ZnMgCd<sub>4</sub>Se<sub>5</sub>Te (Cm), -3% isotropic strain within the (001) plane by DFT (r2SCAN) -> lowest zone-center optical phonon frequency (negative if imaginary) 29.99 cm^-1
Pd<sub>3</sub>CaB (P4mm), [001]–[110] shear strain: +1.5% by PET-OMat-S (machine-learned potential) -> lowest zone-center optical phonon frequency (negative if imaginary) 104.6 cm^-1